First-principles data

V6O7F5 (C2, No. 5); r²SCAN (remark: doubtful: it includes the strain energy of another functional's geometry); energy relative to the Amm2 ordering with 62% unlike pairs: -60.46 meV per atom